C4H18CaCl2O8 (space group C2/c, No. 15) was studied in r2SCAN+rVV10 shifted to the HSE06 gap, where its refractive index in the long-wavelength limit equals 1.57, its electronic contribution to the dielectric constant equals 2.45, its refractive index at 589 nm equals 1.58, its long-wavelength Δn equals 0.032, its birefringence at 589 nm equals 0.032 and its Abbe coefficient equals 66.